Simulation summary

compound, case, theory, remark, result
the fcc Cu(111) / 3 S atoms per nm² / fcc Cu(111) junction, "listed from the bottom up, close-packed rows parallel, the two leads twinned", DFT-r2SCAN, an idealized interface, mean net Bader charge on interlayer S -0.76 e; closest S-Cu approach 2.32 angstrom
CsCl-type RuAl(110)/7.9 S atoms per nm²/CsCl-type RuAl(110) junction, "layers listed bottom to top, close-packed directions aligned", DFT-r2SCAN, an idealized interface, mean net Bader charge on interlayer S -0.80 e; closest S-Al approach 2.28 angstrom; closest S-Ru approach 2.19 angstrom